DFT results

* Rb2AuI (space group R-3m): PBEsol (remark: doubtful) hole mass (harmonic mean over directions) 4.828 m_e
* TiPtSi (space group P6_3mc, no. 186): HSE06 (remark: doubtful: it includes the strain energy of another functional's geometry) energy relative to the F-43m structure 54.01 meV/atom
* Tl4As3Bi (space group Amm2, no. 38): PBEsol volume 32.7 Å³/atom
* RbK2H2F (space group I4/mmm, no. 139): HSE06 theoretical band gap 4.86 eV